Calculations on Zr6FeCo [Amm2, No. 38] with r2SCAN yield a net magnetic moment μ of 0.0 μ_B/atom.
With r2SCAN+U+rVV10, we obtain for CsTlNiI4 [P21/m, No. 11] a net magnetic moment μ of 0.0 μ_B/atom.